First-principles data

Compound  Case  Method  Remark  Result
O vacancy in a stack of amorphous HfO2 sandwiched between W(110) electrodes, with an excess of 6.2 O per nm²  7.9 angstrom from the electrode's outer atomic plane at interface no. 1, inside non-crystalline HfO2, bonding partners 3 Hf, 8.8×10¹³ per square centimetre  LAK  one site in one model; only metastable here; another charge is nearly as low  charge state at the electrode's Fermi level 0.00 e; number of Bader electrons that the electrode gains from the defect -0.02
F_O in the TiN(001)/m-HfO2(010)/TiN(001) stack with 7.5 excess O per nm²  interface #1, 7.4 Å from the electrode's outermost atomic layer, in the monoclinic phase of HfO2, CN = 3 (Hf), 9.4×10¹³/cm²  r2SCAN meta-GGA  one site in one model  charge state at the electrode's Fermi level 1 e; number of Bader electrons that the electrode gains from the defect 0.35; Bader charge of the F atom -0.81 e; length of the F atom's shortest bond, to Hf 2.16 Å
interstitial O in a stack of orthorhombic Hf0.5Zr0.5O2 between TiN(111) electrodes with 5.6 more O per nm²  5.5 Å from the electrode's outer plane at interface 1, in the orthorhombic Hf0.5Zr0.5O2, 6.3×10¹³ per cm²  HSE06 hybrid DFT  one site in one model; run without spin  charge state at the electrode's Fermi level -2 e; number of Bader electrons that the electrode gains from the defect -0.89; length of the O atom's shortest bond, to Zr 2.07 Å; Bader charge of the O atom -1.31 e
interstitial H in a stack of amorphous HfO2 between Ti3AlC(001) electrodes  9.2 Å from the electrode's outer plane at interface 1, in the amorphous HfO2, 7.2×10¹³ per cm²  r2SCAN meta-GGA  one site in one model; the oxide holds a little charge at the Fermi level  charge state at the electrode's Fermi level -1 e